Calculated properties

Crystal	Symmetry	System	Method	Remark	Result
AlMoTi2	Fm-3m, no. 225	-	GGA-PBEsol	doubtful: the average over energy may be far from the value at the Fermi level itself, and can even change the other way	near-Fermi-level density of states (DOS, window half-width ≈ 0.4 eV) 0.677 states/eV per atom
InAl2B3N6	P31m, no. 157	-	GGA-PBEsol	-	average volume per atom 8.9 Å3/atom
1T-PtSSe	-	2D form, 2-layer	DFT-LDA	doubtful	VBM depth below vacuum 5.91 eV
SnTiS4 (110) surface	Imma, no. 74	5.1 Å thin film	HSE	-	calculated minimum direct energy gap 1.794 eV
AgCu2Sn	Cmcm	neutral Sn vacancy, 32-atom cell	r²SCAN	-	near-Fermi-level density of states (DOS, window half-width ≈ 0.4 eV) 0.267 states/eV per atom
Nb2AsP (010) surface	Imm2, no. 44	15.3 Å thin film	r²SCAN+D3(BJ)-ATM	-	workfunction 4.61 eV
HfTiCN (110) surface	P4/mmm, no. 123	4.5 Å thin film	GGA-PBEsol	-	workfunction 2.82 eV
SnSi4C5	R3m, no. 160	boron-for-carbon substitution (B_{C}) (site 4 of 5), substituted fraction x = 1/15	GGA-PBEsol	-	unit cell dimension a 3.180 Å; lattice parameter c 39.52 Å; average bond length at the dopant site (4 nearest neighbors) 1.965 Å; ΔV_atom/V_atom 1.226 %
P-AuBr	-	lead-for-gold substitution (Pb_{Au}), (001)-oriented, in-plane biaxial strain of -1.6%, 1 of 16 sites doped	PBE+D3(BJ)	-	unit cell dimension a 4.138 Å; lattice parameter c 12.87 Å; average bond length at the dopant site (2 nearest neighbors) 2.960 Å; ΔV_atom/V_atom 2.103 %
WTaSe4	Pmmn, no. 59	2D form, 2-layer	PBE+D3(BJ)	-	cleavage energy E_cl 0.63 J m⁻²
C54 TiGe2	Fddd, no. 70	-	optB88-vdW	-	near-Fermi-level density of states (DOS, window half-width ≈ 0.2 eV) 0.367 states/eV per atom
SnZr2GeO8	I-42m, no. 121	-	MACE-MPA-0+D3(BJ) (machine-learned potential)	-	average volume per atom 11.1 Å3/atom